crystal; case; method; remark; net charge on O from ground-state IAO population analysis [e]
HfO2 on Si(001) with an interfacial SiO2 layer; "added O atom (bonded to 2 Si at 1.62 Å with an angle of 124°; 1.1 Å into the amorphous SiO2 from the Si/SiO2 interface at the channel's upper face) at interstitial O (charge 0; 1.1 Å into the amorphous SiO2 from the Si/SiO2 interface at the channel's upper face) in a stack"; DFT-HSE06; "one small model of the interface; atoms move off their sites"; -0.92
Al2O3 on As-terminated In0.5Ga0.5As(001); "O atom (bonded to 2 Al at 1.69 to 1.70 Å with an angle of 137°; 3.1 Å from the defect's centre; 1.4 Å into the amorphous Al2O3 from the interface) at an O vacancy (charge 0; 1.0 Å into the amorphous Al2O3 from the interface) in a stack"; DFT-HSE06; "one small model of the interface; the alloy is an ordered stand-in; includes a wider rearrangement of the stack"; -0.95
a-Al2O3-coated a-In3GaZn2O8; "O atom (bonded to 2 Al at 1.76 to 1.84 Å and 1 Ga at 1.80 Å; 2.8 Å from the defect's centre; 0.2 Å into the amorphous Al2O3 from the interface) at an O vacancy with added F (charge +1; 1.2 Å into the amorphous In3GaZn2O8 from the interface) in a stack"; DFT-HSE06; one small model of the interface; -0.84
m-HfO2(001) on a-SiO2; "O atom (bonded to 2 Hf at 1.90 to 1.92 Å with an angle of 141°; 2.7 Å from the defect's centre; 0.7 Å into the monoclinic HfO2 from the interface) at an O vacancy (charge 0; 3.4 Å into the monoclinic HfO2 from the interface) in a stack"; DFT-HSE06; one small model of the interface; -0.67
orthorhombic Hf0.5Zr0.5O2(100) film on an amorphous SiO2 substrate; "O atom (bonded to 2 Hf at 2.07 to 2.39 Å and 2 Zr at 2.21 to 2.26 Å; 2.3 Å from the defect's centre; 5.4 Å into the orthorhombic Hf0.5Zr0.5O2 from the interface) at an O vacancy (charge +2; 4.5 Å into the orthorhombic Hf0.5Zr0.5O2 from the interface) in a stack"; DFT-HSE06; "one small model of the interface; the alloy is an ordered stand-in"; -0.82
a-HfO2-coated a-InGaZn4O7; "O atom (bonded to 1 Ga at 1.83 Å and 2 Hf at 2.16 to 2.25 Å; 3.1 Å from the defect's centre; 0.8 Å into the amorphous HfO2 from the interface) at In on Hf's site (charge -1; 0.6 Å into the amorphous HfO2 from the interface) in a stack"; DFT-HSE06; one small model of the interface; -0.82
a-SiO2-coated a-InGaZnO4; "O atom (bonded to 2 Si at 1.63 to 1.66 Å with an angle of 131°; 1.5 Å from the defect's centre; 5.4 Å into the amorphous SiO2 from the interface) at interstitial H (charge +1; 4.1 Å into the amorphous SiO2 from the interface) in a stack"; DFT-HSE06; one small model of the interface; -0.90
a-Al2O3-coated a-InGaZn4O7; "added O atom (bonded to 3 In at 2.06 to 2.13 Å; 2.2 Å into the amorphous InGaZn4O7 from the interface) at interstitial O (charge -2; 2.2 Å into the amorphous InGaZn4O7 from the interface) in a stack"; DFT-HSE06; "one small model of the interface; includes a wider rearrangement of the stack"; -0.87